First-principles data

ordered ScSe0.2S0.8 (Immm), -1.5% uniaxial strain along [100], other dimensions held / r2SCAN-L / density of electronic states g(E) within roughly 0.2 eV on either side of the Fermi level: 0.572 states/eV per atom
ordered LaPd2As1.5Sb0.5 (P-4m2) / r2SCAN / density of electronic states g(E) within roughly 0.2 eV on either side of the Fermi level: 0.423 states/eV per atom